First-principles data

CePdBi in P63/mmc, on the lattice of CePdSb
functional: HSE
density of states within about 0.2 eV of the Fermi level: 0.220 states/eV per atom
spin polarisation near the Fermi level: 61.15 %
largest spin moment on one atom: 1.014 μB

LaPPt in P-6m2, no. 187
functional: GGA-PBEsol
density of states within about 0.2 eV of the Fermi level: 0.418 states/eV per atom
mean Fermi velocity: 3.303 10⁵ m/s
shear modulus (Hill average): 48.53 GPa
Young's modulus (Hill average): 129.0 GPa
elastic constant C11: 220.2 GPa
elastic constant C12: 133.9 GPa

HfMoSi2C4 in P3m1, +2% biaxial strain in the (0001) plane
functional: r²SCAN
remark: doubtful: the average over energy may be far from the value at the Fermi level itself, and can even change the other way
density of states within about 0.2 eV of the Fermi level: 0.318 states/eV per atom

CrMoV2 in Fm-3m, no. 225
functional: GGA-PBEsol
density of states within about 0.2 eV of the Fermi level: 0.802 states/eV per atom
mean Fermi velocity: 5.339 10⁵ m/s

PbSiSn3 in R3m, no. 160
functional: LDA
density of states within about 0.2 eV of the Fermi level: 0.149 states/eV per atom

Fe5Rh in C2/m, no. 12
functional: optB86b-vdW
density of states within about 0.2 eV of the Fermi level: 0.766 states/eV per atom
spin polarisation near the Fermi level: 7.32 %
largest spin moment on one atom: 2.646 μB

CaIrAl3 in I4mm
functional: SG4
density of states within about 0.2 eV of the Fermi level: 0.539 states/eV per atom

Co4NiRu3 in C222, no. 21
functional: optPBE-vdW
density of states within about 0.2 eV of the Fermi level: 1.474 states/eV per atom
spin polarisation near the Fermi level: -12.96 %
largest spin moment on one atom: 1.214 μB